DFT results

CaGeS2 in Pmc2_1, evaluated at temperature T = 300 K | DFT (r2SCAN) | κ_lat 2.5 W/m-K | isotopically pure lattice thermal conductivity 2.5 W/m-K | lattice contribution to the thermal conductivity with 100 nm grains 2.1 W/m-K | phonon thermal diffusivity 1.4 mm²/s | C_V/V 1.82 MJ/(m³ K) | heat-capacity-weighted anharmonic phonon linewidth as a percentage of frequency 3.0
TaAgTeO6 in P-31c, evaluated at temperature T = 600 K | DFT (r2SCAN) | κ_lat 1.2 W/m-K | isotopically pure lattice thermal conductivity 1.2 W/m-K | lattice contribution to the thermal conductivity with 100 nm grains 1.2 W/m-K | phonon thermal diffusivity 0.44 mm²/s | C_V/V 2.78 MJ/(m³ K) | heat-capacity-weighted anharmonic phonon linewidth as a percentage of frequency 6.9
PdFe2O5 in C2/c, evaluated at temperature T = 300 K | r²SCAN+U | κ_lat 10 W/m-K | isotopically pure lattice thermal conductivity 10 W/m-K | lattice contribution to the thermal conductivity with 100 nm grains 6.2 W/m-K | phonon thermal diffusivity 3.5 mm²/s | C_V/V 2.93 MJ/(m³ K) | heat-capacity-weighted anharmonic phonon linewidth as a percentage of frequency 1.5
Cu2Sr3O5 in Immm, evaluated at temperature T = 600 K | DFT (r2SCAN) | lattice contribution to the thermal conductivity parallel to a 2.9 W/m-K | b-axis lattice thermal conductivity 4.4 W/m-K | lattice thermal conductivity along the c axis 3.5 W/m-K
KSmP2S6 in P21, at 600 K | DFT (r2SCAN) | lattice contribution to the thermal conductivity parallel to a 0.75 W/m-K | b-axis lattice thermal conductivity 0.75 W/m-K | lattice thermal conductivity along the c axis 0.38 W/m-K
CaNb2O6 in C2/m, at 300 K | DFT (r2SCAN) | κ_lat 6.7 W/m-K | isotopically pure lattice thermal conductivity 6.8 W/m-K | lattice contribution to the thermal conductivity with 100 nm grains 4.8 W/m-K | phonon thermal diffusivity 3.0 mm²/s | C_V/V 2.27 MJ/(m³ K) | heat-capacity-weighted anharmonic phonon linewidth as a percentage of frequency 2.2
LuSBr in Pmmn, evaluated at temperature T = 600 K | r²SCAN+rVV10 | κ_lat 2.0 W/m-K | isotopically pure lattice thermal conductivity 2.0 W/m-K | lattice contribution to the thermal conductivity with 100 nm grains 1.6 W/m-K | phonon thermal diffusivity 1.3 mm²/s | C_V/V 1.48 MJ/(m³ K) | heat-capacity-weighted anharmonic phonon linewidth as a percentage of frequency 3.4
Sc2SeO6 in P321, evaluated at temperature T = 600 K | DFT (r2SCAN) | κ_lat 3.1 W/m-K | isotopically pure lattice thermal conductivity 3.1 W/m-K | lattice contribution to the thermal conductivity with 100 nm grains 2.6 W/m-K | phonon thermal diffusivity 0.91 mm²/s | C_V/V 3.41 MJ/(m³ K) | heat-capacity-weighted anharmonic phonon linewidth as a percentage of frequency 3.4
BaSi6ON8 in Imm2, evaluated at temperature T = 300 K | DFT (r2SCAN) | κ_lat 15 W/m-K | isotopically pure lattice thermal conductivity 15 W/m-K | lattice contribution to the thermal conductivity with 100 nm grains 10 W/m-K | phonon thermal diffusivity 7.4 mm²/s | C_V/V 2.00 MJ/(m³ K) | heat-capacity-weighted anharmonic phonon linewidth as a percentage of frequency 0.67
GeO in P212121, at 300 K | DFT (r2SCAN) | lattice contribution to the thermal conductivity parallel to a 2.7 W/m-K | b-axis lattice thermal conductivity 2.6 W/m-K | lattice thermal conductivity along the c axis 2.6 W/m-K
GaCa3P3 in Cmce, evaluated at temperature T = 300 K | DFT (r2SCAN) | κ_lat 2.8 W/m-K | isotopically pure lattice thermal conductivity 2.8 W/m-K | lattice contribution to the thermal conductivity with 100 nm grains 1.8 W/m-K | phonon thermal diffusivity 1.7 mm²/s | C_V/V 1.64 MJ/(m³ K) | heat-capacity-weighted anharmonic phonon linewidth as a percentage of frequency 2.1
usovite (Al2MgCaBa2F14), evaluated at temperature T = 600 K | DFT (r2SCAN) | lattice contribution to the thermal conductivity parallel to a 0.98 W/m-K | b-axis lattice thermal conductivity 1.2 W/m-K | lattice thermal conductivity along the c axis 1.1 W/m-K